DFT results

Al4N3P (P3m1), Se substituting for P, 1 in 4 / r2SCAN meta-GGA / DOS near E_F (about ±0.4 eV): 0.090 states/eV per atom